DFT results

| Compound | Space group | Case | Functional | Electronic density of states near the Fermi level (within about 0.4 eV) [states/eV per atom] | Near-EF spin polarization [%] | M_tot per cell [Bohr magnetons] | Largest local spin magnetic moment μ_spin [Bohr magnetons] |
|---|---|---|---|---|---|---|---|
| Co3Pd2 | P3m1 | silver on the palladium site (site 2 of 4), 25% Ag | DFT-LDA | 1.071 | -57.94 | 10.98 | 1.883 |